DFT results

According to LDA on r²SCAN+rVV10 geometries, a t-ZrO$_2$ (100) slab in vacuum (P42/nmc, 8 cation layers) (HF adsorbed on both surfaces at 1 per 37 Å² each, indexed to lattice parameters 3.6, 3.6 and 5.2 Å) (remark: not checked against measurements; sensitive to the arrangement of H) has an absolute electrostatic potential energy difference between the vacuum regions on either side of the slab of 0.00 eV.
At the LDA on r²SCAN+rVV10 geometries level, a free-standing (100) film of 6 cation layers cut from non-polar orthorhombic (Pbcn) HfO2 (indexed on a 4.9 × 5.7 × 5.2 Å cell, with 1 HF taken up on each face per 30 Å² cell) (remark: not checked against measurements; sensitive to the arrangement of H) shows an absolute electrostatic potential energy difference between the vacuum regions on either side of the slab of 0.01 eV.
At the PBEsol on r²SCAN+rVV10 geometries level, a freestanding Hf$_{0.5}$Zr$_{0.5}$O$_2$ membrane with (010) faces and 6 cation layers, derived from the polar oIII polymorph (Pca2_1) (polar axis: c, ordering: alternate Hf and Zr planes, adsorbate loading per face: 1 NH$_3$ per 27 Å²) (remark: not checked against measurements; sensitive to the arrangement of H) shows an absolute electrostatic potential energy difference between the vacuum regions on either side of the slab of 0.00 eV.
At the PBEsol on r²SCAN+rVV10 geometries level, a β-Ga$_2$O$_3$(010) slab in vacuum (10 cation layers, bulk space group C2/m) (H$_2$O adsorbed on both surfaces at 10 per 69 Å² each, indexed to lattice parameters 12.2, 3.0 and 5.8 Å) (remark: not checked against measurements; some molecules are loosely bound and turn easily; sensitive to the arrangement of H) shows an absolute electrostatic potential energy difference between the vacuum regions on either side of the slab of 0.00 eV.
According to PBEsol on r²SCAN+rVV10 geometries, a substrate-free ultrathin film of anatase-type TiO$_2$ (parent space group I41/amd, (100) orientation, 8 cation layers) (2×1 supercell, 2 NH$_3$ adsorbed on each surface per 72 Å² cell) (remark: not checked against measurements; sensitive to the arrangement of H) has an absolute electrostatic potential energy difference between the vacuum regions on either side of the slab of 0.00 eV.
At the LDA on r²SCAN+rVV10 geometries level, a (100)-cut slab of θ-Al$_2$O$_3$ (C2/m) with 6 cationic layers and vacuum on both sides (orientation referred to a 11.8 Å × 2.9 Å × 5.6 Å cell, 2×1 periodic cell, after adsorption of 3 HF per 33 Å² on each face) (remark: not checked against measurements; some molecules are loosely bound and turn easily; sensitive to the arrangement of H) shows an absolute electrostatic potential energy difference between the vacuum regions on either side of the slab of 0.00 eV.
At the r²SCAN on r²SCAN+rVV10 geometries level, a free-standing rock-salt (Fm-3m) MgO(100) slab with 8 cation layers (2×2 supercell, 4 HF adsorbed on each surface per 35 Å² cell) (remark: not checked against measurements; it may have no barrier to the lower form; sensitive to the arrangement of H; only metastable) shows an absolute electrostatic potential energy difference between the vacuum regions on either side of the slab of 2.38 eV.
At the r²SCAN on r²SCAN+rVV10 geometries level, an isolated ZnO(10$\bar{1}$0) slab of 6 cation planes built from the P6_3mc wurtzite phase (2×1 supercell, 2 HF adsorbed on each surface per 34 Å² cell) (remark: not checked against measurements; sensitive to the arrangement of H) shows an absolute electrostatic potential energy difference between the vacuum regions on either side of the slab of 0.01 eV.